rev-vdW-DF2//r2SCAN+rVV10 run on Hf(NEt2)4 adsorbed on amorphous SiO2 with 4.1 OH per nm², coverage 0.34 per nm², reacted: HfC16H41N4 (with H from the surface, on O) (remark: the same calculation in r2SCAN+rVV10 missed its lab check; one small patch, and a learned potential made the glass; the surface is metastable, as it has a lower form; other products may be lower) finished: E_ads for reactive adsorption from the gas phase (negative if exothermic) = -2.11 eV
r2SCAN+rVV10 run on H₂S adsorbed on the clean adatom–rest-atom reconstructed Si(111)-(2×2) surface, coverage 0.65 per nm², reacted: split into SH (on Si) and H (on Si), 1 S-H bond opened (remark: this method missed its lab check; other products may be lower) finished: E_ads for reactive adsorption from the gas phase (negative if exothermic) = -2.32 eV